the SrCuPtGe2(100) surface [I-4m2, no. 119] (10.7 Å film) was studied in PET-OMAD-S (machine-learned potential), where its surface formation energy equals 0.9 J/m².

Within r²SCAN, the RhPt3(110) surface [P4/mmm, no. 123] (7.8 Å film) is found to have a surface formation energy of 2.2 J/m².

Within r2SCAN+SOC, the (010) surface of Hf5Zr2N2 [C2/m] (6.6 Å film) (remark: doubtful: it includes the strain energy of another functional's geometry) is found to have a surface formation energy of 1.7 J/m².

Within PBEsol, the Ag8Sn(001) surface [I4/mmm, no. 139] (4.1 Å film) is found to have a surface formation energy of 1.1 J/m².

The (010) surface of PtNi5Al6 [Cmmm] (18.5 Å film) was studied in LDA (remark: doubtful: it includes the strain energy of another functional's geometry), where its surface formation energy equals 1.9 J/m².

Within HISS+SOC, the Ca2PdAu(110) surface [Fm-3m, no. 225] (5.0 Å film) (remark: doubtful: it includes the strain energy of another functional's geometry) is found to have a surface formation energy of 0.6 J/m².

Within HSE06, the Ta7V6(10-11) surface [R-3m, no. 166] (8.6 Å film) (remark: doubtful: it includes the strain energy of another functional's geometry) is found to have a surface formation energy of 2.9 J/m².

Within rev-vdW-DF2, the Ti2Rh3(001) surface [I4/mmm, no. 139] (14.9 Å film) (remark: doubtful: it includes the strain energy of another functional's geometry) is found to have a surface formation energy of 1.9 J/m².

the Cu2SiTe3(100) surface [Imm2, no. 44] (4.2 Å film) was studied in PBEsol, where its surface formation energy equals 0.4 J/m².

Within LDA, the In2Al2PSb3(010) surface [Cm, no. 8] (4.4 Å film) (remark: doubtful: it includes the strain energy of another functional's geometry) is found to have a surface formation energy of 0.5 J/m².

The (010) surface of La2WMoC3 [Cm] (5.1 Å film) was studied in rev-vdW-DF2 (remark: doubtful: it includes the strain energy of another functional's geometry), where its surface formation energy equals 1.8 J/m².

The (110) surface of YScRhPt [P4mm] (9.4 Å film) was studied in r2SCAN+SOC, where its surface formation energy equals 1.3 J/m².